Computed values

We ran GGA-PBE on SrPbTiSnO6 (#47) (at 2.5 GPa) (remark: doubtful) and found that its hole mass (harmonic mean over directions) is 0.604 m_e.

We ran r2SCAN+rVV10 on the lead bismuth niobium oxide Pb2BiNbO6 (#25) (at 2 GPa) (remark: doubtful) and found that its hole mass (harmonic mean over directions) is 1.385 m_e.

We ran BLYP on the tungsten oxide WO3 (#1) and found that its hole mass (harmonic mean over directions) is 2.482 m_e.

We ran GGA-PBEsol on ordered In0.25Ga0.75P (#8) (biaxial ε_∥ = +1.2%, (100) plane) and found that its hole mass (harmonic mean over directions) is 0.188 m_e, its energy relative to the unstrained cell is 3.080 meV/atom and its mean in-plane stress, positive in tension is 2.020 GPa.

We ran SCAN on Li2ZrF6 (P-31m) (+1% biaxial strain in the (0001) plane) (remark: doubtful) and found that its hole mass (harmonic mean over directions) is 2.169 m_e.

When yavapaiite-type BaGeP2O8 (#12) (uniaxial strain ε = -1% along [100]) is calculated with GGA-PBE (remark: doubtful), the hole mass (harmonic mean over directions) is 2.240 m_e.

When ordered Sc0.5Ga0.5N (#166) is calculated with GGA-PBE, the hole mass (harmonic mean over directions) is 0.672 m_e.

When In3AlP3As (P3m1) (-0.75% uniaxial strain along [0001]) is calculated with r²SCAN, the hole mass (harmonic mean over directions) is 0.225 m_e, the energy relative to the unstrained cell is 0.580 meV/atom and the uniaxial stress, positive in tension is -0.971 GPa.